## oxygen at the (112̄1)[11̄00] symmetric tilt grain boundary in hcp ruthenium, Ru-site substitution at the loosest site, GB area per solute 0.84 nm²
DFT-r2SCAN results
remark: this method missed its lab check; the solute relaxes over 1 Å off that site
segregation energy from an interstitial site in bulk Ru (negative if bound): -0.58 eV